Simulation summary

When Ga2NSb in Pmc21 (at p = 8 GPa) is calculated with SOGGA, the calculated band gap is 0.00 eV.
We ran BLYP on intermetallic Mg2Y2LuIn in P-3m1 (under biaxial strain of -0.75% in the (0001) plane) and found that its calculated band gap is 0.00 eV.
We ran DD-r2SCANH+SOC on Cd4S2SeTe in P-4m2 and found that its calculated band gap is 1.58 eV.
We ran optB88-vdW on intermetallic V3Mo2Ru in P4/mmm and found that its calculated band gap is 0.00 eV.
When CdHg2MgSSe3 in Pm is calculated with DFT-HSE06, the calculated band gap is 1.17 eV.
When the zirconium tin platinum sulfide Zr2SnPtS8 in P3m1 (in the unit cell of Zr2SnPtSe8) is calculated with HSE12, the calculated band gap is 1.75 eV.
When InGa7Se6S2 in P3m1 (+2% uniaxial strain along [11-20]) is calculated with HSE06+D3(BJ), the calculated band gap is 1.57 eV.
We ran DFT-HSE06 on In2Al5P7 in I-4m2 and found that its calculated band gap is 2.13 eV.
When PdNi3Si4 in Amm2 (-1% biaxial strain in the (100) plane) is calculated with DFT-HSE06, the calculated band gap is 0.00 eV.
We ran HSE03 on intermetallic Rh2Ni3 in Immm (-1.5% biaxial strain in (100), no Poisson relaxation) and found that its calculated band gap is 0.00 eV.
We ran DFT-HSE06 on intermetallic W3Mo in Ama2 and found that its calculated band gap is 0.00 eV.
We ran evGW0@r2SCAN on SnSiO3 in R-3 (in the unit cell of ZnSiO3) (remark: doubtful: a control may not isolate what it is meant to, or may not be quite as described) and found that its calculated band gap is 1.57 eV.